Simulation summary

gaseous Sr(C5Me5)2, name: bis(pentamethylcyclopentadienyl)strontium; ωB97X-D3(BJ); Sr-C distance (center to ligand): 2.733 Å; C5Me5-Sr-C5Me5 angle: 150 degrees
gaseous SrCp, name: (cyclopentadienyl)strontium; ωB97X-D3(BJ); Sr-C distance (center to ligand): 2.744 Å